Simulation summary

## Mg6GeO8 [No. 225], -3% (001) biaxial strain
DFT-PBEsol results
remark: without LO-TO splitting
ω_max(Γ): 617 cm⁻¹

## CdZnSr2Ba2 [No. 38]
AM05 results
remark: doubtful: it includes the strain energy of another functional's geometry
enthalpy of mixing ΔH_mix from the Cmmm end members Ba4ZnCd and Sr4ZnCd: 0.079 meV atom⁻¹

## PdCu4Sn [F-43m]
MS1 results
N(E) within ~0.2 eV of E_F: 0.482 states/eV per atom

## In2BaTeSe3 [No. 5], -3% (100) biaxial strain
PET-OMat-S+D3(BJ) (machine-learned potential) results
V/N: 31.1 A^3/atom

## Ge3Si5 [R3m], +1.6% uniaxial strain along [0001]
HSE12s results
calculated energy gap: 0.89 eV

## InAl2Nb6C3 [No. 8]
DFT-PBEsol results
formation energy per atom: -0.55 eV per atom

## SnSrS3 [No. 167]
r2SCANh+SOC results
calculated min. direct gap: 1.135 eV

## ordered Mg0.75Zn0.25O [No. 65]
B3LYP results
calculated min. direct gap: 5.771 eV

## InSc2YN4 [No. 65], +0.5% (001) biaxial strain
sX-LDA results
calculated min. direct gap: 1.606 eV
E_strained − E_unstrained: 0.742 meV atom⁻¹
average in-plane stress (tensile positive): 2.291 GPa

## In2Ba3O6 [No. 139], +4.5% [110]/[001] shear strain
HSE12 results
wavenumber of the lowest-lying optical phonon at the Brillouin zone centre (negative if imaginary): 59.00 cm⁻¹

## HgCd3S2Te2 [P3m1]
DFT-r2SCAN results
remark: without LO-TO splitting
ω_max(Γ): 275 cm⁻¹

## RuLiSb2O6 [No. 146]
DFT (LDA) results
remark: doubtful: it relaxed to a cell whose proportions differ from the given one's by over 8%
N(E) within ~0.2 eV of E_F: 0.388 states/eV per atom

## BaRh2O6 [P-31m]
MACE-MPA-0 (machine-learned potential) results
formation energy per atom: -1.34 eV per atom

## InAl2SeS2 [C2/m]
TASK results
calculated energy gap: 2.41 eV

## AlCu2ScO4 [No. 164]
PET-OMat-S (machine-learned potential) results
shear modulus (VRH average): 48.02 GPa
VRH Young's modulus: 129.8 GPa
C11: 210.2 GPa
C12: 74.13 GPa
C13: 95.60 GPa
C33: 435.1 GPa

## MgScPt [Cmcm]
DFT-r2SCAN results
a: 4.327 Å
b: 9.252 Å
lattice parameter c: 5.585 Å
ρ: 7.853 g cm⁻³
average nearest-neighbor distance ⟨d_NN⟩: 2.768 Å